Q: What does PBEsol give for the (001) surface of Sc-Ni-Al compound ScNiAl2 in Cmcm, No. 63 (film thickness 10.0 Å)?
A: The WF is 4.02 eV.

Q: What does r²SCAN give for the (110) surface of PtAu in P4/nmm (7.9 Å film)?
A: The WF is 5.38 eV.

Task: estimate the PBEsol result for the Sr2Sb2Te (100) surface in I4/mmm, No. 139 (film thickness 6.4 Å).
Answer: WF 3.83 eV

Q: What does HSE06 give for a (111)-oriented film of Ta-Rh compound TaRh3 (approximately 11 Å thick)?
A: The WF is 4.85 eV.

Q: What does HSE06 give for the (10-10) surface of Co3AuSn2 in P-3m1 (14.9 Å film)?
A: The WF is 4.30 eV.

Q: What does vdW-DF2 give for the (010) surface of Ba-Al compound Ba2Al in C2/m, No. 12 (film thickness 9.1 Å)?
A: The WF is 2.61 eV.

Q: What does BEEF-vdW give for the (100) surface of SrMgAgSn2 in I-4m2 (13.8 Å film)?
A: The WF is 3.73 eV.

Q: What does HSE06 give for the (110) surface of ScHfCoZn in P4mm (9.0 Å film)?
A: The WF is 3.90 eV.

Q: What does PBEsol give for the (100) surface of Zr2PtGa2 in P4/mbm (13.0 Å film)?
A: The WF is 3.73 eV.

Task: estimate the rev-vdW-DF2 result for the (10-10) surface of hafnium palladium arsenide (HfPdAs) in P-62m, No. 189 (film thickness 11.5 Å).
Answer: WF 4.00 eV

Q: What does HSEsol give for the (100) surface of Ta-Mo compound Ta2Mo in C2/m, No. 12 (film thickness 8.0 Å)?
A: The WF is 4.01 eV.

Task: estimate the r²SCAN result for a (100) film of WCo3 (about 8 Å thick ({0001} on the underlying hexagonal axes)) (remark: doubtful).
Answer: WF 5.01 eV

Task: estimate the r²SCAN result for the (010) surface of Sc-Zr-In compound ScZr2In3 in Cmmm, No. 65 (film thickness 13.3 Å).
Answer: WF 3.94 eV

Task: estimate the HSE06 result for the (10-10) surface of Y2GaTe in R-3m (9.3 Å film).
Answer: WF 3.16 eV

Task: estimate the LDA result for the hexagonal magnesium diboride (10-11) surface (film thickness 10.6 Å).
Answer: WF 3.85 eV

Task: estimate the r²SCAN result for the (10-10) surface of Ag-Al compound AgAl5 in P-3m1, No. 164 (film thickness 9.9 Å).
Answer: WF 4.20 eV

Task: estimate the r²SCAN result for the (110) surface of V-Mn-Ga compound VMn5Ga4 in P4/mmm, No. 123 (film thickness 6.0 Å) (remark: doubtful).
Answer: WF 4.68 eV

Task: estimate the r²SCAN result for the Ti5CN4 (110) surface in I4/mmm, No. 139 (film thickness 4.2 Å).
Answer: WF 2.68 eV

Task: estimate the r²SCAN result for the (10-10) surface of ytterbium gold antimonide (YbAuSb) in P6_3mc, No. 186 (film thickness 8.1 Å).
Answer: WF 4.09 eV

Task: estimate the r2SCAN+SOC result for the Sc5GeSe5 (100) surface in C2/m, No. 12 (film thickness 11.4 Å).
Answer: WF 3.77 eV

Task: estimate the HSEsol+SOC result for the (110) surface of Mg-Y-Ag compound Mg2YAg in F-43m, No. 216 (film thickness 7.4 Å).
Answer: WF 3.63 eV

Q: What does v2-sregTM give for a (001)-oriented film of Nb-Cu compound Nb2Cu (thickness of about 9 Å, with substitution of the outermost Nb by Cr)?
A: The WF is 3.98 eV.

Q: What does HSE06 give for the (101) surface of zirconium gold arsenide (Zr4AuAs) in P4/mcc, No. 124 (film thickness 4.2 Å)?
A: The WF is 3.65 eV.

Task: estimate the r2SCAN+SOC result for an isolated sheet of NbWS2Te2 (remark: doubtful).
Answer: WF 5.04 eV